{"compound": "amorphous InGaZnO4 with an OH coverage of 6.9 nm⁻²", "system": "etch step HBr(g) → Br (held as an anion, near the surface but with no covalent bond to it) + H (on 1 O) (HBr splitting its H-Br bond, starting over Ga and O), lateral cell area of 1.16 nm²", "method": "HSE06-D3(BJ)//r2SCAN+rVV10", "remark": "not checked against measurements; one patch of a glass that a learned potential made; other bonds change too; the surface is metastable, as it has a lower form", "energy of the same dissociation (from the separated reactants to its lowest product found, which may be bonded otherwise than in the equation) [eV]": -2.07}
{"compound": "pristine anatase TiO2(101)", "system": "etch step *TiCl3 + HCl(g) → *TiCl3-Cl + H (on 1 O) (HCl splitting its H-Cl bond; once the site has reacted with 3 HCl), lateral cell area of 1.16 nm²", "method": "HSE06-D3(BJ)//r2SCAN+rVV10", "remark": "not checked against measurements; other bonds change too", "energy of the same dissociation (from the separated reactants to its lowest product found, which may be bonded otherwise than in the equation) [eV]": -0.96}
{"compound": "hydroxylated monoclinic ZrO2(-111), with 4.5 bridging OH per nm²", "system": "etch step HF(g) → F (on 1 Zr) + H (on 1 O) (HF splitting its H-F bond, starting over Zr and O), periodic slab with a lateral area of 1.33 nm²", "method": "HSE06-D3(BJ)//r2SCAN+rVV10", "remark": "not checked against measurements; other bonds change too", "energy of the same dissociation (from the separated reactants to its lowest product found, which may be bonded otherwise than in the equation) [eV]": -1.56}